| formula | space group | theory | r²SCAN linear spin-splitting constant α_CBM [eV Å] | proportion of Rashba-type spin texture at the CB edge calculated with r²SCAN [%] | ΔE_valley (VBM, r2SCAN) [meV] |
|---|---|---|---|---|---|
| monoclinic Zn3TeSe2 | Cc | r2SCAN with spin-orbit coupling | 0.02 | 0.00 | 0.000 |